Computed values

Lu2HfS5 (Cmcm) was studied in DFT (r2SCAN), where its formation energy equals -2.06 eV atom⁻¹.
orthorhombic SnHfO4 (No. 47) was studied in a photodiode's simulation (drift-diffusion, with HSE06's gap and AMSET on r2SCAN's bands), where its photodiode f_3dB equals 6.24 GHz, its bandwidth × quantum efficiency equals 6.24 GHz, its saturation photocurrent density equals 833.0 A/cm² and its photodiode quantum efficiency (QE) at 193 nm equals 100 %.
rhombohedral Bi2SnMg4Ca (No. 166) (temperature: 900, bands: hse06, carriers: electrons, doping: 19) was studied in phonons at Γ and the response to a field (r2SCAN), where its low-frequency dielectric constant used as input to AMSET equals 18.8 and its ħω_po equals 25 meV.
Within DFT (r2SCAN), orthorhombic germanium(II) selenide is found to have a density of 5.08 g cm⁻³, an E_compound − E_competing phases of 36 meV/atom and an atomisation energy per atom of 3.41 eV atom⁻¹. Experiment gives GeSe (Pnma) a density of 5.6 g/cm³ (orthorhombic, 298 K) and a cohesive energy of 642 kJ/mol (heats of formation).
hexagonal Ga2PSe (No. 186) was studied in r2SCAN+rVV10, where its computed electronic band gap equals 0.90 eV.
monoclinic Ni2K2O3 (No. 14) was studied in r2SCAN+U, where its elastic shear modulus equals 30 GPa and its modulus of elasticity in tension equals 79 GPa.
Within r2SCAN+rVV10, orthorhombic ZnHg2As2 (No. 19) is found to have a computed electronic band gap of 0.24 eV.
Within r2SCAN, with independent particles, rhombohedral InSc2TlTe3Se (No. 160) is found to have an imaginary part of the film's refractive index at 365 nm of 2.18 and an index of refraction of the film at 365 nm of 3.69.